- Na4TlCl4Br (R-3m): GGA-PBE (remark: doubtful: it includes the strain energy of another functional's geometry) heat of formation -1.63 eV/atom
- IrSn4 (Ccce): GGA-PBEsol heat of formation -0.25 eV/atom
- ScSbSe₂Te (R3m): PBE+D3(BJ) heat of formation -0.81 eV/atom
- InGa₃PBi₃ (R3m): r²SCAN (remark: doubtful: it includes the strain energy of another functional's geometry) heat of formation -0.07 eV/atom
- Na₂BaMgP₂O₈ (P-3): GGA-PBE heat of formation -2.59 eV/atom
- calcium cyanamide (R-3m): MACE-MPA-0 (machine-learned potential) heat of formation -0.99 eV/atom; vs observed: formation enthalpy -84 kcal/mol (298 K)
- Hf₃ZrGa₂ (Fmm2): r²SCAN heat of formation -0.48 eV/atom
- In₂GaAl₃N₆ (P31m): GGA-PBEsol (remark: doubtful: it includes the strain energy of another functional's geometry) heat of formation -0.74 eV/atom